Benchmark for α-V2O5

Electronic dielectric constant. Calculations give 4.93 with r2SCAN+U, 5.26 with r2SCAN+rVV10 and r2SCAN, 5.13 with r2SCAN+rVV10 shifted to the HSE06 gap, 5.168 with r2SCAN+D3(BJ), 5.67 with r2SCAN+U with independent particles and r2SCAN+U's gap, 5.027 with PBE+U+D3(BJ)-ATM, 5.26 with r2SCAN and r2SCAN+rVV10, 4.71 with HSE06, 5.592 with PBE+D3(BJ), 5.135 with r2SCAN+D3(BJ)-ATM, 5.01 with r²SCAN, 4.51 with HSE06, on the structure from r2SCAN+U and 5.457 with GGA-PBEsol. Measurements give 4.

Cohesive energy. Calculations give 5.83 eV/atom with r²SCAN and 5.94 eV/atom with r2SCAN+rVV10. Measurements give 5.68 eV per atom (atomization enthalpy at 298 K, from measured heats, thermochemical cycle).

Bulk modulus. Calculations give 64 GPa with r2SCAN+U, 62.77 GPa with PBE+D3(BJ), 75.67 GPa with r2SCAN+D3(BJ)-ATM, 57.25 GPa with GGA-PBEsol, 79 GPa with r2SCAN+rVV10, 81.12 GPa with PET-OMAD-S+D3(BJ) (machine-learned potential), 79 GPa with r2SCAN+U+rVV10, 48.81 GPa with PET-OMAD-S (machine-learned potential), 65 GPa with r²SCAN and 74 GPa with r2SCAN+D4. Experiment gives 50 GPa.